Simulation summary

[transition-state theory on PBEsol] a single Rh adatom at a B step (with a triangular microfacet), with In in every second site of its edge, of Rh(111) (remark: the same calculation in r2SCAN+rVV10 missed its lab check on barriers; the adatom is metastable, as it's lower once it enters or rearranges the surface; the added element's arrangement is assumed; the prefactor is assumed, and may be tenfold off): exchange rate per path for step descent at 25 °C = 1.9e+08 s⁻¹, exchange rate per path for step descent at 100 °C = 1.2e+09 s⁻¹, exchange rate per path for step descent at 250 °C = 1.1e+10 s⁻¹, exchange rate per path for step descent at 400 °C = 3.5e+10 s⁻¹
[transition-state theory on r2SCAN+rVV10 with PBEsol's prefactor] lone copper adatom at an A step on Cu(111) whose edge has tungsten in every second site (remark: this method missed its lab check on barriers; the slab's magnetism may be an artefact; the added element's arrangement is assumed; the prefactor is assumed, and may be tenfold off): exchange rate per path for step descent at 25 °C = 8.4e+09 s⁻¹, exchange rate per path for step descent at 100 °C = 2.5e+10 s⁻¹, exchange rate per path for step descent at 250 °C = 9e+10 s⁻¹
[transition-state theory on r2SCAN+rVV10] a single Al adatom at an A step (with a square microfacet) of Al(111) (remark: this method missed its lab check on barriers; the prefactor is assumed, and may be tenfold off; only a scale, as the barrier is under 3 kT): exchange rate per path for step descent at 25 °C = 7.7e+11 s⁻¹, exchange rate per path for step descent at 100 °C = 9.7e+11 s⁻¹, exchange rate per path for step descent at 250 °C = 1.3e+12 s⁻¹, exchange rate per path for step descent at 400 °C = 1.5e+12 s⁻¹
[transition-state theory on RPBE with r2SCAN+rVV10's prefactor] single Ir adatom at a B-type step on Ir(111) with Ti in every other edge site (remark: the same calculation in r2SCAN+rVV10 missed its lab check on barriers; the adatom is metastable, as it's lower once it enters or rearranges the surface; the added element's arrangement is assumed; the prefactor is assumed, and may be tenfold off): exchange rate per path for step descent at 25 °C = 1.6e+09 s⁻¹, exchange rate per path for step descent at 100 °C = 7.1e+09 s⁻¹, exchange rate per path for step descent at 250 °C = 3.8e+10 s⁻¹, exchange rate per path for step descent at 400 °C = 9.8e+10 s⁻¹
[transition-state theory on RPBE] single Ni adatom at an A-type step on Ni(111) (remark: the same calculation in r2SCAN+rVV10 missed its lab check on barriers; the prefactor is assumed, and may be tenfold off): exchange rate per path for step descent at 25 °C = 310000 s⁻¹, exchange rate per path for step descent at 100 °C = 7.5e+06 s⁻¹, exchange rate per path for step descent at 250 °C = 2.8e+08 s⁻¹, exchange rate per path for step descent at 400 °C = 2.1e+09 s⁻¹
[transition-state theory on r2SCAN+rVV10] isolated W adatom at a close-packed step of the W(110) surface (remark: this method missed its lab check on barriers; the slab's magnetism may be an artefact; the prefactor is assumed, and may be tenfold off): exchange rate per path for step descent at 25 °C = 7.3e-11 s⁻¹, exchange rate per path for step descent at 100 °C = 2.2e-06 s⁻¹, exchange rate per path for step descent at 250 °C = 0.29 s⁻¹, exchange rate per path for step descent at 400 °C = 200 s⁻¹
[transition-state theory on r2SCAN+rVV10 with PBEsol's prefactor] single Ru adatom at a close-packed step of Ta(110) (remark: this method missed its lab check on barriers; the program warned about an electronic state; the slab's magnetism may be an artefact; the prefactor is assumed, and may be tenfold off): exchange rate per path for step descent at 25 °C = 0.19 s⁻¹, exchange rate per path for step descent at 100 °C = 75 s⁻¹, exchange rate per path for step descent at 250 °C = 68000 s⁻¹, exchange rate per path for step descent at 400 °C = 3e+06 s⁻¹
[transition-state theory on RPBE with PBEsol's prefactor] lone Ru adatom at an A step (square microfacet) of Ru(0001), with Ti at every third step-edge site (remark: the same calculation in r2SCAN+rVV10 missed its lab check on barriers; the adatom is metastable, as it's lower once it enters or rearranges the surface; the added element's arrangement is assumed; the prefactor is assumed, and may be tenfold off): exchange rate per path for step descent at 25 °C = 400000 s⁻¹, exchange rate per path for step descent at 100 °C = 9.9e+06 s⁻¹, exchange rate per path for step descent at 250 °C = 3.8e+08 s⁻¹, exchange rate per path for step descent at 400 °C = 2.9e+09 s⁻¹
[transition-state theory on RPBE with r2SCAN+rVV10's prefactor] single Mo adatom at a close-packed Mo(110) step with Bi occupying half of the edge sites in alternation (remark: the same calculation in r2SCAN+rVV10 missed its lab check on barriers; the adatom is metastable, as it's lower once it enters or rearranges the surface; the added element's arrangement is assumed; the prefactor is assumed, and may be tenfold off): exchange rate per path for step descent at 25 °C = 3.4e+06 s⁻¹, exchange rate per path for step descent at 100 °C = 4.9e+07 s⁻¹, exchange rate per path for step descent at 250 °C = 1e+09 s⁻¹, exchange rate per path for step descent at 400 °C = 5.5e+09 s⁻¹